Calculated properties

BaMn2Si2O7 (001) surface (space group C2/c), top layer MnO, then O, from the bulk band edges
functional: r²SCAN+U
ionization potential: 4.89 eV

Sr3Cu2Sc2O5S2 (101) surface (space group I4/mmm), top layer half a plane of Sr, then O, from the bulk band edges
functional: r²SCAN
ionization potential: 3.11 eV

InSbS3 (102) surface (space group Pnma), top layer S, then InSbS, from the bulk band edges
functional: HSE
ionization potential: 6.53 eV

MgHg2Cd2Se5 (100) surface (space group I-4m2), top layer MgHg2Cd2Se5, then MgHg2Cd2Se5, from the bulk band edges
functional: r²SCAN+rVV10
ionization potential: 5.76 eV

perovskite CuSeO3 (110) surface (space group Pnma), top layer O, then Se, O, O and 2 Cu, from the bulk band edges
functional: HSE
ionization potential: 7.64 eV

TmP5 (010) surface (space group P21/m), top layer TmP, then P, from the bulk band edges
functional: r²SCAN
remark: 4f levels left out
ionization potential: 4.51 eV

Gd5Y3O12 (101) surface (space group I212121), top layer GdO2, then Y2O, from the bulk band edges
functional: HSE
ionization potential: 5.78 eV

Ba2CoB6O12 (01-12) surface (space group R-3), top layer O (out of BO), then Ba, B (out of BO) and O, from the bulk band edges
functional: HSE
ionization potential: 6.30 eV

NaSr3SbO6 (space group R-3c), (01-12) surface, ending in half a plane of NaSr over O, from the bulk band edges
functional: r²SCAN
ionization potential: 3.25 eV

Cr2Te4O11 (100) surface (space group P21/c), top layer O, then Te, O and O, from the bulk band edges
functional: r²SCAN+U
ionization potential: 6.71 eV

LaB2O4Cl (010) surface (space group P-1), top layer Cl, then La, O and O, from the bulk band edges
functional: HSE
ionization potential: 8.27 eV

Y2WO6 (010) surface (space group P212121), top layer Y, then O, from the bulk band edges
functional: r²SCAN
ionization potential: 7.20 eV